Crystal & Space group & System & Theory & Remark & Theoretical widest gap near the Fermi level [eV] & Theoretical gap between filled and empty levels [eV] \\
\hline
Si$_3$Ge$_3$N$_8$ & #6 & indium-for-germanium substitution (site 2 of 3), on 1 of 6 sublattice sites & r²SCAN & doubtful: the moment doesn't fit the electron count, so bands are partly filled on this k-mesh & 3.317 & 0.000 \\